Computed values

With DFT (PBEsol), we obtain for silicon replacing aluminum (site 3 of 3) in GaAlAs2 (space group No. 156) (site fraction 1/9) a substitution energy of 1.60 eV.

With DFT (PBEsol), we obtain for indium replacing zinc in MgZnRhO4 (space group No. 74) (site fraction 1/4) (remark: doubtful) a substitution energy of -0.62 eV.

With DFT (r2SCAN), we obtain for sulfur replacing oxygen in CaSc2O4 (space group No. 141) (site fraction 1/16) a substitution energy of 3.20 eV.

With hybrid DFT (HSE06), we obtain for zinc replacing indium (12-fold site) in YAgIn5 (space group No. 123) (site fraction 1/20) a substitution energy of 0.13 eV.

Calculations on cadmium replacing titanium in Ti3InN (space group No. 166) (site fraction 1/21) with hybrid DFT (HSE06) yield a substitution energy of 2.20 eV.

Calculations on S substituting for Te (site 1 of 2) in SnTe2 (space group P63mc) (1 in 16) with hybrid DFT (HSE06) (remark: doubtful: it includes the strain energy of another functional's geometry) yield a substitution energy of -0.14 eV.

Calculations on selenium replacing silicon in Mg2SiO4 (space group No. 164) (site fraction 1/6) with hybrid DFT (HSE06) yield a substitution energy of 8.61 eV.

With DFT (PBEsol), we obtain for lanthanum replacing yttrium (13-fold site) in MgY2 (space group No. 123) (site fraction 1/16) a substitution energy of 0.00 eV.

Calculations on Br substituting for S in Ti3AgS6 (space group P-31c) (1 in 24) with DFT (r2SCAN) yield a substitution energy of 0.08 eV.

Calculations on mercury replacing zinc in ScHf2Rh4Zn (space group No. 166) (site fraction 1/4) with optPBE-vdW yield a substitution energy of 1.03 eV.

With DFT (r2SCAN), we obtain for platinum replacing palladium in Y2RhPd (space group No. 123) (site fraction 1/8) a substitution energy of -0.82 eV.

Calculations on silver replacing lead (site 5 of 6) in Pb6S2Se3Te (space group No. 6) (site fraction 1/12) with BLYP (remark: doubtful: it includes the strain energy of another functional's geometry) yield a substitution energy of 1.74 eV.